DFT results

HSE06 run on silicon(IV) selenide (space group I-42d) finished: calculated minimum vertical gap between the valence and conduction bands = 3.51 eV
r2SCAN+rVV10 run on VSb3S6 (space group P21/m) finished: calculated minimum vertical gap between the valence and conduction bands = 0.52 eV
r2SCAN+rVV10 run on YScSe3 (yttrium scandium selenide) (space group Cmcm), ISPIN = 1 finished: calculated minimum vertical gap between the valence and conduction bands = 0.95 eV
r2SCAN run on Ba2VP4 (space group I-42d) finished: calculated minimum vertical gap between the valence and conduction bands = 0.27 eV, calculated band gap in the presence of spin-orbit coupling = 0.27 eV